DFT results

LiBO2 (Pna21)
functional: a fit to the RPA's screening (on r²SCAN's bands)
range-separation parameter of the model dielectric function: 1.54 Å⁻¹